HSE06+D3(BJ) predicts that the point defect V(Te)× in monoclinic HfTeSe4 (space group No. 12) (36-atom cell, from the pure elements) (remark: doubtful: it includes the strain energy of another functional's geometry) has an energy of formation of 1.67 eV.
r²SCAN+rVV10 gives a neutral In interstitial in InGa5Al2N8 (space group P-42m) (32-atom cell, from the pure elements) an energy of formation of 10.23 eV.
N12 gives the point defect Ir(i)× in orthorhombic CuIrLa2Mg4 (space group No. 38) (24-atom cell, from the pure elements) (remark: doubtful: it includes the strain energy of another functional's geometry) an energy of formation of -0.26 eV.
r²SCAN gives a neutral O vacancy in HfGeO4 (space group I41/amd) (36-atom cell, from the pure elements) an energy of formation of 3.99 eV.
mBEEF gives the point defect V(Cd)× (site 2 of 4) in trigonal ZnCd2SSe2 (space group No. 156) (36-atom cell, from the pure elements) (remark: doubtful: it includes the strain energy of another functional's geometry) an energy of formation of 4.28 eV.
r²SCAN gives the point defect Pt(Ti)× (site 1 of 4) in rhombohedral ordered TiPtGe0.25Si0.75 (space group No. 160) (36-atom cell, from the pure elements) an energy of formation of 4.27 eV.
r²SCAN gives the point defect V(Sb)× (site 4 of 6) in monoclinic ordered Ga0.625Al0.375As0.25Sb0.75 (space group No. 6) (32-atom cell, from the pure elements) an energy of formation of 3.23 eV.
r²SCAN+rVV10 gives the point defect Cu(Ti)× in trigonal Cu4Ti3Ge2 (space group No. 157) (27-atom cell, from the pure elements) an energy of formation of 2.02 eV.
PET-OMat-S (machine-learned potential) gives the point defect C(i)× in rhombohedral Mo6BaTe8 (space group No. 148) (30-atom cell, from the pure elements) an energy of formation of 2.65 eV.
GGA-PBEsol predicts that the point defect V(In)× (site 3 of 3) in triclinic ordered In0.375Ga0.625As (space group No. 1) (32-atom cell, from the pure elements) (remark: doubtful) has an energy of formation of 2.91 eV.
GGA-PBEsol gives a neutral Be interstitial in Sr2BeP2 (space group Cmc21) (30-atom cell, from the pure elements) an energy of formation of 1.14 eV.
OFR2 predicts that the point defect Cu(i)× in tetragonal PdCa2H4 (space group No. 139) (35-atom cell, from the pure elements) (remark: doubtful: it includes the strain energy of another functional's geometry) has an energy of formation of 1.06 eV.
MACE-MPA-0 (machine-learned potential) gives the point defect Va(V)× (site 1 of 2) in monoclinic V2WNb3C6 (space group No. 6) (24-atom cell, from the pure elements) an energy of formation of 4.21 eV.
r²SCAN predicts that the point defect Ba(i)× in cubic PdYBa2O6 (space group No. 225) (40-atom cell, from the pure elements) has an energy of formation of 2.42 eV.
optB88-vdW predicts that the point defect V(Tl)× in monoclinic TlLa2NaTe4 (space group No. 10) (32-atom cell, from the pure elements) (remark: doubtful: it includes the strain energy of another functional's geometry) has an energy of formation of 1.51 eV.
r²SCAN gives the point defect V(Ca)× in tetragonal Ga3ZnAg4Ca2 (space group No. 115) (30-atom cell, from the pure elements) an energy of formation of 3.08 eV.